Relaxed structures from a DFT study of a Si vacancy near the interface of SiO2 on Si0.75Ge0.25(001) strained to Si

They can include metastable forms and reference structures, such as a clean host or a free molecule. Learned potentials proposed many of the starting structures, and made any amorphous part.

A periodic cell (Ge40H12O138Si225), relaxed in HSE06:
415
Lattice="10.8886 10.8886 0 -10.8886 10.8886 0 0.5327 0.1803 30.2467" pbc="T T T"
O -8.045 8.194 0.188
O 2.838 8.196 0.164
O -2.549 2.714 0.285
O -2.539 13.603 0.273
Si 1.678 7.103 0.601
Si 3.956 9.316 0.644
Si -6.462 15.025 0.623
Si 4.433 15.022 0.647
Si 1.686 17.988 0.624
Si -6.929 9.318 0.661
Si -9.597 12.165 0.715
Si 1.306 12.152 0.711
Si -3.405 7.384 0.792
Si -1.711 9.119 0.762
Si -3.617 12.46 0.776
Si 7.264 12.452 0.773
Si -3.411 18.26 0.793
Si -1.723 19.995 0.769
Si -1.441 3.786 0.873
Si -1.421 14.664 0.864
Si 2.846 5.431 1.855
Si 2.85 16.313 1.873
Si -2.553 5.53 2.007
Si -5.277 8.207 1.969
Si 0.122 8.206 1.977
Si 5.603 8.205 1.96
Si -8.055 10.926 1.985
Si 2.838 10.916 1.989
Si -5.193 13.668 2.048
Si -2.545 16.407 1.998
Si 0.117 19.094 1.984
Si -2.565 10.861 2.11
Si 8.314 10.854 2.108
Si 5.698 13.658 2.06
Si 0.078 2.617 2.188
Si 0.078 13.482 2.187
Si 1.537 4.079 3.319
Si -6.656 6.784 3.281
Si 4.224 6.786 3.275
Si -6.659 12.305 3.32
Si 4.231 12.294 3.326
Si 1.534 14.95 3.321
Si -3.878 4.149 3.413
Si -1.158 6.816 3.387
Si 1.491 9.545 3.363
Si -9.397 9.553 3.358
Si -3.999 9.56 3.418
Si 6.878 9.554 3.416
Si -3.877 15.036 3.409
Si -1.165 17.698 3.389
Si -1.248 12.174 3.541
Si 9.638 12.178 3.524
Si -7.992 8.179 4.67
Si -2.548 8.203 4.721
Si 2.896 8.177 4.68
Si 2.904 13.647 4.722
Si -7.984 13.66 4.719
Si -2.566 19.082 4.72
Si -2.553 2.764 4.79
Ge 0.178 5.421 4.761
Ge -5.327 5.455 4.763
Ge -5.353 10.928 4.781
Ge 5.535 10.922 4.79
Si -2.56 13.649 4.796
Ge -5.331 16.347 4.756
Ge 0.173 16.298 4.757
Ge 0.149 21.721 4.845
Ge 0.153 10.82 4.861
Ge -3.9 6.854 6.142
Si -6.699 9.517 6.134
Si 4.191 9.512 6.149
Ge 1.562 17.718 6.134
Si -1.192 4.073 6.175
Ge 1.56 6.836 6.151
Si -1.252 9.488 6.222
Ge -9.342 12.296 6.153
Ge -3.941 12.302 6.192
Ge 1.565 12.272 6.166
Ge 6.955 12.304 6.182
Si -6.672 14.979 6.168
Si -1.196 14.956 6.179
Si 4.219 14.968 6.163
Ge -3.917 17.736 6.157
Si -1.251 20.376 6.193
Si -2.538 5.452 7.52
Si -5.304 8.211 7.513
Si 5.578 8.214 7.541
Si -8.006 10.888 7.527
Si 0.15 13.602 7.544
Si -2.548 16.33 7.527
Si 2.895 16.331 7.545
Si 0.143 19.05 7.527
Si 0.158 2.746 7.559
Si 2.9 5.456 7.563
Si 0.155 8.17 7.56
Si -2.591 10.887 7.578
Si 2.91 10.882 7.565
Si 8.325 10.897 7.55
Si -5.319 13.659 7.565
Si 5.581 13.657 7.561
Si -3.9 4.11 8.881
Si 1.535 4.085 8.911
Si -1.215 6.818 8.9
Si 4.24 6.851 8.916
Si -3.986 9.547 8.934
Si 1.541 9.522 8.91
Si 6.96 9.549 8.907
Si -6.693 12.291 8.885
Si -1.226 12.263 8.916
Si 4.262 12.273 8.917
Si 9.669 12.281 8.906
Si 1.543 14.927 8.874
Si -3.899 14.978 8.898
Si -1.205 17.698 8.886
Si 4.257 17.726 8.871
Si 1.516 20.412 8.864
Si -2.597 8.168 10.242
Ge 0.132 16.255 10.233
Si -2.546 19.084 10.237
Si 2.908 19.09 10.219
Si -2.537 2.801 10.27
Ge 0.162 5.452 10.293
Si 2.937 8.236 10.316
Ge -5.407 10.922 10.326
Ge 0.135 10.859 10.289
Ge 5.647 10.946 10.344
Si -7.992 13.644 10.295
Si -2.564 13.633 10.297
Si 2.91 13.619 10.277
Ge -5.271 16.345 10.281
Ge 5.599 16.335 10.278
Ge 0.151 21.768 10.268
Ge 1.636 17.599 11.541
Si -1.277 9.484 11.639
Si -1.201 20.378 11.647
Ge 1.518 1.401 11.695
Si -1.229 4.127 11.701
Ge 1.572 6.841 11.694
Ge -3.943 6.852 11.718
Si -6.825 9.584 11.738
Si 4.288 9.581 11.743
Ge 1.569 12.236 11.679
Ge -3.982 12.314 11.71
Si -1.209 14.947 11.708
Si 4.263 14.942 11.681
Si -6.633 14.986 11.682
Ge -3.86 17.724 11.687
Ge 7.059 12.367 11.765
Si 0.185 18.879 12.828
Si 0.185 2.826 13.043
Si 0.065 8.132 13.011
Si -5.398 8.255 13.009
Si -2.662 10.812 12.986
Si 0.171 13.579 13.035
Si -2.578 5.45 13.112
Si 3.024 5.516 13.071
Si 5.749 8.286 13.067
Si 2.902 10.888 13.143
Si 8.514 10.975 13.079
Si -2.545 16.312 13.099
Si 2.943 16.286 13.055
Si -8.225 10.869 13.234
Si -5.342 13.689 13.154
Si 5.57 13.668 13.161
Si -1.27 12.164 14.237
Si 1.611 4.158 14.348
Si 1.45 9.435 14.33
Si 4.386 6.948 14.408
Si -4.039 9.529 14.416
Si 7.218 9.592 14.41
Si 1.604 14.88 14.385
Si -1.078 17.637 14.362
Si 4.152 17.836 14.381
Si 1.049 20.28 14.419
Si -1.09 1.515 14.511
Si -1.254 6.832 14.476
Si -6.728 12.29 14.481
Si -3.908 15.042 14.53
Si 6.91 15.072 14.518
Si 4.238 12.269 14.557
Si -1.465 19.77 15.245
Si 0.012 10.748 15.586
Si 2.839 8.149 15.709
Si -2.514 13.519 15.676
Si 2.634 19.087 15.732
O -0.127 0.935 15.773
Si 2.935 2.881 15.833
Ge 0.197 5.44 15.767
Ge -5.204 5.805 15.839
Si -2.655 8.216 15.793
Ge 5.672 10.844 15.848
Si 8.277 13.629 15.793
Ge 0.25 16.238 15.772
Ge 5.83 5.792 15.947
Ge -5.355 10.919 15.881
Si 3.051 13.817 15.953
O 1.052 11.771 16.325
O 1.994 2.042 16.919
Si -0.892 3.742 17.002
Si -0.826 14.494 16.955
Si 0.385 1.823 17.08
Si 4.146 4.534 17.094
Si 1.794 6.568 17.104
Si -6.993 9.624 17.076
Si 4.011 9.604 17.071
Si -1.5 9.754 17.064
Si -3.619 12.046 17.119
Si 4.182 15.488 17.091
Si 1.77 17.428 17.149
Si 7.27 11.977 17.189
Si 8.681 9.141 17.407
O 2.315 13.499 17.442
Ge -3.983 7.182 17.5
Si 0.801 12.899 17.458
O 2.95 5.529 17.635
O -2.545 10.905 17.613
Ge 7 7.336 17.689
H 3.122 10.631 17.677
O 8.197 10.697 17.678
O 2.994 16.472 17.676
H -7.879 10.574 17.802
O 5.033 14.846 18.321
H -1.3 14.909 18.285
H -1.127 4.116 18.405
O 1.075 7.22 18.409
O -0.918 8.97 18.38
O -4.11 12.9 18.417
O -5.972 14.776 18.371
O 0.992 18.035 18.443
O 0.085 1.066 18.496
O 6.799 12.86 18.482
Si -5.595 8.571 18.591
O -1.13 19.667 18.582
Si 5.255 8.558 18.712
O 0.314 12.133 18.795
Si -0.282 7.688 19.143
Si -4.634 14.259 19.113
Si 6.31 14.27 19.113
O -3.355 4.458 19.161
O -1.331 6.441 19.179
O -3.452 15.368 19.156
O -1.32 17.131 19.341
Si -0.335 18.422 19.265
Si -2.901 6.016 19.379
O -5.009 9.862 19.436
O 5.827 9.865 19.537
Si -2.935 16.883 19.477
O -6.167 7.538 19.738
O 4.606 7.565 19.844
Si -0.03 1.172 20.112
Si 0.021 12.147 20.378
O 0.709 2.536 20.573
O 0.13 8.17 20.627
O -5.08 13.939 20.614
O 5.803 13.986 20.603
O -1.568 12.079 20.734
O 9.31 12.07 20.651
O 0.143 18.952 20.714
O -10.236 10.725 20.755
Si -5.267 10.391 20.949
O 0.641 13.515 20.933
O -3.143 6.319 20.969
Si 5.584 10.416 21.039
O 0.691 10.797 20.99
O -6.282 11.637 21.043
O 4.595 11.685 21.105
O -3.205 17.176 21.057
O -7.668 13.825 21.218
Si -6.334 7.653 21.349
O 3.225 13.894 21.25
Si 4.481 7.683 21.457
O -3.859 10.883 21.536
Si -6.22 13.194 21.473
Si 4.674 13.254 21.487
Si 0.029 20.337 21.543
Si 1.693 3.281 21.621
O 1.538 4.915 21.554
Si 0.034 9.45 21.608
O 7.016 10.898 21.585
O 1.552 15.879 21.67
O 3.031 18.158 21.707
O 2.962 7.255 21.797
O -5.936 9.167 21.778
O 9.344 9.739 21.808
Si -2.314 11.15 21.843
Si 8.583 11.164 21.799
Si 1.754 14.263 21.82
O 4.882 9.206 21.872
O -1.54 9.731 21.878
O -5.381 6.639 22.156
O 5.458 6.687 22.261
Si -3.882 6.103 22.399
Si 2.232 6.012 22.53
Si -3.942 16.994 22.483
Si 2.302 17 22.564
O -3.899 4.547 22.861
O -3.985 15.434 22.921
O 0.781 9.13 22.993
O -5.737 13.386 23.004
O 5.171 13.459 23.012
O 0.774 20.147 22.959
O 1.288 2.71 23.078
O 8.731 11.876 23.238
O 3.369 5.196 23.338
O -2.208 11.865 23.277
O 1.513 13.728 23.32
O 3.434 16.177 23.373
O 1.193 6.613 23.607
O -3.22 6.959 23.603
O 1.32 17.671 23.644
O -3.234 17.841 23.665
Si 6.193 14.405 23.833
H 1.68 3.087 23.867
Si -4.763 14.36 23.856
H 1.964 14.14 24.061
Si 0.637 19.047 24.136
Si 0.615 8.022 24.153
O -0.903 18.722 24.416
O -0.93 7.802 24.474
Si -2.829 12.106 24.739
Si 8.089 12.103 24.696
O -3.75 13.433 24.7
O 7.187 13.446 24.662
Si 3.839 5.11 24.87
Si -2.342 7.227 24.935
O -5.654 15.203 24.907
O 5.338 15.284 24.89
Si 3.912 16.03 24.895
Si -2.294 18.144 24.945
O 7.201 10.802 25.128
O -3.702 10.8 25.175
O 4.027 6.58 25.506
O 1.348 8.528 25.483
O 1.318 19.603 25.472
O 2.659 4.244 25.558
O 2.754 15.106 25.561
O 4.043 17.479 25.574
O -2.148 5.829 25.742
O 9.315 12.349 25.72
O -1.585 12.373 25.734
O -2.07 16.754 25.759
O -2.985 8.351 25.915
O 7.971 8.388 25.929
O 5.451 8.821 25.929
O -5.484 8.861 25.991
H 2.759 10.566 25.987
Si 6.883 9.57 26.144
H -8.061 10.637 26.107
Si -4.027 9.563 26.177
O 0.742 2.679 26.411
O 0.763 13.589 26.394
Si 4.534 7.657 26.607
Si 2.111 9.405 26.607
Si -6.378 7.682 26.671
Si -8.773 9.477 26.651
Si -0.761 2.24 26.868
Si 2.01 3.57 26.864
Si -0.734 13.143 26.863
Si 2.033 14.47 26.858
O -1.55 3.622 27.21
Si -1.921 5.205 27.218
O 3.246 8.41 27.239
O -1.511 14.527 27.222
Si -1.889 16.109 27.232
O -7.696 8.41 27.267
O 6.899 10.216 27.636
O -7.761 13.527 27.56
O 3.116 13.532 27.597
O 5.374 6.818 27.72
O 1.065 9.942 27.725
O -3.965 10.196 27.673
O -5.564 15.029 27.651
O 5.291 15.065 27.664
O -5.526 6.856 27.786
O 1.618 15.684 27.824
O 1.066 20.878 27.773
O 1.609 4.761 27.864
O -0.706 6.032 27.93
O -3.296 5.405 28.037
O -5.529 12.339 28.009
O 5.365 12.365 28.004
O -3.282 16.29 28.021
O -0.699 16.937 27.981
O -0.543 12.072 28.072
O 10.297 12.076 28.094
Si -6.319 13.724 28.254
Si 4.567 13.74 28.269
Si -4.862 16.343 28.306
Si 6.015 16.363 28.335
Si -4.727 11.135 28.748
Si 6.156 11.147 28.731
Si 0.571 5.546 28.809
Si 0.149 10.772 28.769
Si 11 10.788 28.801
Si 0.595 16.432 28.818
O -0.942 9.765 29.431
O 9.92 9.753 29.436
O 1.391 6.744 29.521
O 1.416 17.62 29.54
H -3.15 7.314 29.607
O -5.761 10.206 29.575
O 5.123 10.217 29.562
H -3.155 18.196 29.606
O -3.655 11.844 29.718
O 7.234 11.843 29.707
O -6.486 14.052 29.833
O 0.007 4.501 29.889
O 4.418 14.052 29.851
O 0.054 15.36 29.887
O -5.108 16.273 29.913
O 5.788 16.273 29.943
H 2.388 2.394 29.991
O 1.017 11.254 30.039
H 2.404 13.307 30.027
O -9.945 11.273 30.093

A periodic cell (Ge40H12O138Si225, charge -1, net moment 1 μB), relaxed in HSE06:
415
Lattice="10.8886 10.8886 0 -10.8886 10.8886 0 0.5327 0.1803 30.2467" pbc="T T T"
O -8.044 8.195 0.182
O 2.842 8.196 0.162
O -2.545 2.713 0.28
O -2.537 13.604 0.272
Si 1.683 7.104 0.603
Si 3.961 9.316 0.643
Si -6.457 15.025 0.628
Si 4.436 15.023 0.645
Si 1.689 17.989 0.624
Si -6.927 9.318 0.66
Si -9.593 12.165 0.714
Si 1.312 12.154 0.711
Si -3.401 7.384 0.793
Si -1.706 9.119 0.765
Si -3.614 12.46 0.778
Si 7.268 12.452 0.774
Si -3.407 18.261 0.793
Si -1.718 19.995 0.77
Si -1.438 3.784 0.873
Si -1.42 14.665 0.865
Si 2.85 5.43 1.857
Si 2.854 16.314 1.872
Si -2.549 5.528 2.006
Si -5.275 8.208 1.968
Si 0.128 8.207 1.979
Si 5.608 8.206 1.96
Si -8.052 10.926 1.985
Si 2.846 10.917 1.986
Si -2.541 16.409 2
Si 0.121 19.095 1.986
Si -2.562 10.861 2.111
Si 8.318 10.854 2.11
Si -5.189 13.667 2.052
Si 5.703 13.658 2.059
Si 0.08 2.614 2.187
Si 0.082 13.484 2.186
Si 1.54 4.076 3.319
Si -6.652 6.785 3.282
Si 4.231 6.787 3.276
Si -6.656 12.303 3.321
Si 4.237 12.294 3.326
Si 1.538 14.952 3.321
Si -3.872 4.147 3.413
Si -1.153 6.813 3.385
Si 1.502 9.546 3.361
Si -9.393 9.554 3.361
Si -3.998 9.561 3.417
Si 6.883 9.554 3.417
Si -3.872 15.037 3.41
Si -1.161 17.699 3.391
Si -1.242 12.175 3.541
Si 9.641 12.177 3.527
Si -7.989 8.179 4.673
Si -2.546 8.201 4.714
Si 2.903 8.177 4.681
Si 2.909 13.648 4.721
Si -7.982 13.659 4.72
Si -2.561 19.084 4.723
Si -2.549 2.762 4.793
Ge 0.181 5.418 4.763
Ge -5.322 5.455 4.762
Ge -5.351 10.928 4.783
Ge 5.541 10.923 4.792
Si -2.553 13.652 4.797
Ge -5.324 16.349 4.757
Ge 0.178 16.301 4.76
Ge 0.153 21.721 4.849
Ge 0.165 10.823 4.855
Ge 1.566 6.834 6.149
Ge -3.895 6.853 6.141
Si -6.698 9.517 6.138
Ge 1.565 17.721 6.139
Si -1.187 4.069 6.179
Si -1.241 9.486 6.205
Si 4.198 9.512 6.152
Ge -9.338 12.295 6.158
Ge -3.936 12.304 6.189
Ge 1.57 12.277 6.168
Ge 6.961 12.302 6.188
Si -6.668 14.98 6.164
Si -1.192 14.96 6.182
Si 4.224 14.967 6.162
Ge -3.912 17.739 6.162
Si -1.247 20.376 6.198
Si -2.537 5.446 7.521
Si -5.297 8.21 7.511
Si 5.586 8.218 7.549
Si -8.006 10.886 7.535
Si 0.159 13.612 7.548
Si -2.541 16.335 7.534
Si 2.904 16.332 7.544
Si 0.147 19.053 7.536
Si 0.16 2.741 7.566
Si 2.905 5.454 7.562
Si 0.153 8.165 7.551
Si -2.57 10.888 7.557
Si 2.912 10.883 7.565
Si 8.331 10.895 7.56
Si -5.314 13.661 7.561
Si 5.583 13.655 7.563
Si 1.545 4.078 8.911
Si -6.627 6.839 8.872
Si -1.205 6.806 8.898
Si 4.241 6.851 8.915
Si -3.953 9.546 8.908
Si 1.53 9.522 8.896
Si 6.967 9.549 8.922
Si -6.681 12.289 8.881
Si -1.222 12.269 8.908
Si 4.265 12.27 8.919
Si 9.675 12.275 8.919
Si 1.548 14.941 8.881
Si -3.9 14.983 8.897
Si 6.993 14.992 8.885
Si -1.202 17.704 8.899
Si 1.516 20.414 8.879
Si -2.583 8.162 10.234
Ge 0.155 16.284 10.25
Si 2.921 19.094 10.222
Ge 0.163 5.432 10.295
Si 2.915 8.233 10.297
Ge -5.356 10.924 10.289
Ge 0.135 10.865 10.282
Si -7.987 13.633 10.296
Si -2.554 13.644 10.291
Si 2.914 13.623 10.275
Si 8.342 13.672 10.277
Ge 5.604 16.332 10.277
Ge -5.269 16.351 10.285
Si -2.534 19.091 10.259
Ge 0.144 21.76 10.295
Ge 5.648 10.948 10.352
Si -1.272 9.486 11.632
Ge 1.63 17.648 11.58
Si -1.218 4.093 11.704
Ge -3.919 6.839 11.711
Ge 1.567 6.832 11.689
Si -6.752 9.589 11.689
Si 4.249 9.584 11.715
Ge 1.559 12.249 11.673
Ge -9.338 12.262 11.706
Ge -3.967 12.324 11.702
Si 4.262 14.945 11.682
Si -6.631 14.983 11.679
Si -1.206 14.967 11.698
Ge -3.87 17.737 11.697
Si -1.198 20.371 11.697
Ge 7.074 12.338 11.794
Si 0.227 18.95 12.912
Si 0.063 8.128 13.005
Si -5.367 8.248 12.994
Si 5.666 8.276 13.042
Si -2.65 10.821 12.981
Si 0.169 13.602 13.029
Si 0.174 2.765 13.052
Si -2.565 5.427 13.106
Si 3.001 5.49 13.07
Si 2.885 10.897 13.133
Si -2.523 16.34 13.097
Si 2.953 16.303 13.051
Si -8.113 10.841 13.189
Si 8.474 10.896 13.157
Si -5.32 13.705 13.153
Si 5.566 13.662 13.152
Si -1.265 12.179 14.232
Si 1.591 4.122 14.339
Si 1.443 9.436 14.323
Si 4.351 6.928 14.403
Si -4.022 9.531 14.407
Si 7.055 9.561 14.43
Si 1.586 14.921 14.38
Si -1.103 17.696 14.375
Si 4.199 17.825 14.376
Si 1.192 20.394 14.428
Si -1.107 1.454 14.529
Si -1.251 6.822 14.468
Si -6.695 12.293 14.465
Si 4.2 12.296 14.548
Si 6.922 15.048 14.511
Si -3.889 15.065 14.52
Si -1.628 19.835 15.153
Si 0.014 10.758 15.579
Si 2.82 8.144 15.709
Si -2.508 13.534 15.675
Si 2.696 19.098 15.685
O -0.157 0.933 15.815
Si 2.934 2.863 15.82
Ge 0.192 5.422 15.758
Ge -5.172 5.786 15.825
Si -2.643 8.214 15.787
Si 8.273 13.605 15.786
Ge 0.23 16.281 15.766
Ge 5.824 5.798 15.938
Ge -5.332 10.922 15.875
Ge 5.584 10.868 15.861
Si 3.029 13.851 15.939
O 1.052 11.777 16.325
O 1.991 2.039 16.917
Si -0.819 14.517 16.948
Si -0.908 3.738 17
Si 0.38 1.829 17.09
Si 4.146 4.524 17.072
Si 1.787 6.551 17.094
Si -6.962 9.616 17.065
Si 3.955 9.608 17.096
Si -1.491 9.754 17.057
Si -3.604 12.049 17.113
Si 4.181 15.507 17.077
Si 1.782 17.468 17.111
Si 7.229 11.972 17.178
Si 8.625 9.136 17.347
Si 0.798 12.915 17.448
O 2.31 13.517 17.435
Ge -3.975 7.176 17.49
O 2.949 5.517 17.621
O -2.53 10.908 17.612
Ge 6.965 7.337 17.696
H 3.03 10.582 17.734
O 8.134 10.685 17.674
O 2.999 16.503 17.652
H -7.858 10.565 17.782
H -1.296 14.908 18.285
O 5.012 14.864 18.324
H -1.147 4.132 18.396
O 1.073 7.197 18.407
O -0.906 8.967 18.373
O -4.099 12.896 18.419
O -5.968 14.767 18.352
O 0.995 18.06 18.411
O 0.087 1.086 18.514
O 6.77 12.865 18.473
O -1.144 19.672 18.497
Si -5.576 8.572 18.588
Si 5.222 8.553 18.713
O 0.312 12.149 18.79
Si -0.28 7.68 19.136
Si -4.631 14.259 19.1
Si 6.29 14.276 19.105
O -3.371 4.458 19.168
O -1.333 6.44 19.188
O -3.449 15.366 19.155
Si -0.35 18.446 19.205
O -1.333 17.152 19.309
Si -2.906 6.015 19.373
O -4.98 9.852 19.448
O 5.806 9.857 19.543
Si -2.946 16.89 19.465
O -6.153 7.539 19.739
O 4.564 7.574 19.856
Si -0.04 1.19 20.123
Si 0.015 12.148 20.369
O 0.694 2.552 20.6
O 0.136 8.166 20.621
O -5.087 13.946 20.603
O 5.786 13.986 20.598
O -1.574 12.076 20.731
O 9.298 12.084 20.656
O 0.117 18.978 20.661
O -10.247 10.744 20.769
Si -5.263 10.39 20.949
O 0.628 13.513 20.942
O -3.149 6.321 20.966
Si 5.573 10.414 21.039
O 0.685 10.797 20.981
O -6.279 11.638 21.031
O 4.581 11.681 21.11
O -3.192 17.17 21.057
O -7.673 13.822 21.221
Si -6.332 7.657 21.345
O 3.213 13.888 21.261
Si 4.473 7.688 21.467
Si -6.221 13.195 21.461
Si 4.665 13.251 21.485
Si 0.011 20.34 21.52
Si 1.693 3.289 21.633
O 1.541 4.924 21.564
Si 0.033 9.447 21.596
O -3.864 10.887 21.558
O 7.003 10.909 21.584
O 1.547 15.879 21.667
O 3.032 18.156 21.701
O 2.958 7.269 21.832
O -5.943 9.172 21.78
O 9.328 9.743 21.8
Si -2.313 11.145 21.841
Si 8.57 11.17 21.794
Si 1.742 14.262 21.823
O 4.885 9.206 21.889
O -1.543 9.725 21.868
O -5.383 6.648 22.166
O 5.458 6.681 22.252
Si -3.884 6.105 22.395
Si 2.23 6.017 22.546
Si -3.942 16.991 22.474
Si 2.302 16.998 22.555
O -3.904 4.549 22.862
O -3.985 15.432 22.919
O 0.758 20.129 22.934
O 0.777 9.13 22.986
O -5.736 13.383 22.995
O 5.169 13.455 23.009
O 1.302 2.727 23.099
O 8.725 11.873 23.237
O 3.367 5.196 23.347
O -2.191 11.855 23.28
O 1.498 13.738 23.328
O 3.433 16.173 23.366
O 1.185 6.612 23.623
O -3.214 6.957 23.601
O 1.324 17.667 23.642
O -3.243 17.837 23.666
Si -4.762 14.354 23.848
Si 6.189 14.404 23.829
H 1.71 3.108 23.878
H 1.954 14.154 24.063
Si 0.631 19.042 24.121
Si 0.613 8.029 24.152
O -0.906 18.709 24.41
O -0.932 7.817 24.481
Si -2.822 12.101 24.735
Si 8.087 12.104 24.695
O -3.746 13.426 24.689
O 7.184 13.447 24.661
Si 3.846 5.104 24.875
Si -2.341 7.228 24.933
O -5.651 15.191 24.906
O 5.333 15.279 24.889
Si 3.911 16.031 24.888
Si -2.298 18.139 24.941
O 7.201 10.803 25.132
O -3.697 10.796 25.174
O 4.038 6.572 25.513
O 1.351 8.541 25.478
O 1.311 19.611 25.454
O 2.664 4.24 25.564
O 2.75 15.115 25.561
O 4.049 17.482 25.562
O -2.139 5.83 25.739
O -1.583 12.372 25.736
O 9.315 12.353 25.716
O -2.076 16.751 25.759
O -2.992 8.344 25.917
O 7.973 8.388 25.925
O 5.453 8.821 25.933
O -5.487 8.867 25.994
H 2.772 10.569 25.995
Si 6.886 9.57 26.145
H -8.061 10.636 26.099
Si -4.027 9.563 26.177
O 0.743 2.678 26.418
O 0.766 13.59 26.397
Si 4.539 7.655 26.612
Si 2.116 9.408 26.607
Si -8.78 9.477 26.638
Si -6.381 7.683 26.665
Si -0.762 2.241 26.868
Si 2.013 3.568 26.869
Si -0.731 13.142 26.864
Si 2.037 14.472 26.858
O -1.551 3.623 27.21
Si -1.917 5.208 27.217
O 3.246 8.406 27.237
O -1.511 14.526 27.221
Si -1.887 16.108 27.231
O -7.705 8.405 27.254
O 6.906 10.214 27.637
O -7.757 13.525 27.564
O 3.125 13.533 27.588
O 5.38 6.82 27.726
O 1.07 9.944 27.724
O -3.962 10.197 27.672
O -5.562 15.032 27.652
O 5.3 15.064 27.66
O -5.532 6.856 27.782
O 1.625 15.682 27.83
O 1.06 20.878 27.76
O 1.615 4.76 27.867
O -0.701 6.032 27.929
O -3.294 5.415 28.03
O -5.523 12.341 28.008
O 5.371 12.364 28.002
O -3.277 16.289 28.025
O -0.692 16.935 27.972
O -0.541 12.072 28.073
O 10.292 12.074 28.092
Si -6.314 13.725 28.257
Si 4.574 13.741 28.266
Si -4.857 16.344 28.311
Si 6.017 16.366 28.331
Si -4.724 11.136 28.748
Si 6.161 11.145 28.731
Si 0.575 5.546 28.811
Si 0.153 10.772 28.771
Si 11.001 10.787 28.796
Si 0.598 16.432 28.819
O -0.937 9.765 29.431
O 9.926 9.753 29.435
O 1.395 6.744 29.521
O 1.416 17.622 29.539
H -3.144 7.317 29.607
O -5.76 10.206 29.572
O 5.126 10.215 29.558
H -3.15 18.199 29.606
O -3.651 11.844 29.718
O 7.238 11.841 29.706
O -6.479 14.052 29.835
O 4.421 14.054 29.846
O 0.01 4.5 29.887
O 0.05 15.361 29.883
O -5.103 16.272 29.917
O 5.791 16.274 29.939
H 2.392 2.398 29.995
O 1.023 11.255 30.038
H 2.408 13.306 30.023
O -9.934 11.275 30.08
